{"formula": "HgCd2S2Te", "sg": "P3m1, no. 156", "xc": "DFT-LDA", "energy of formation [eV/atom]": -0.42}
{"formula": "Al2GaP3", "sg": "Immm, no. 71", "xc": "r2SCAN meta-GGA", "volume [Å³/atom]": 16.3}